Simulation summary

Crystal; Symmetry; Theory; Nearest-neighbour Ag–In distance [Å]; Ag–Ag nearest-neighbor distance [Å]; Nearest-neighbour Sc–Ag distance [Å]
In₂Ag₈Sc; #12; r2SCAN; 2.87; 2.88; 2.91